| crystal | case | functional | min. WBI, Al–O(ligand carboxyl) | max WBI(Al–O_carboxyl) | smallest Wiberg bond order among the Al–OH2 bonds | max. WBI(Al–OH2) |
|---|---|---|---|---|---|---|
| [Al(C2HO4)(H2O)4]²⁺ dissolved in water | octahedral, singlet, ligand bound by 2 carboxyl O, protonated at carboxyl O; ligand, in any protonation state: oxalate | ωB97M-V/SMD//B3LYP-D4 with no outer waters | 0.33 | 0.41 | 0.37 | 0.38 |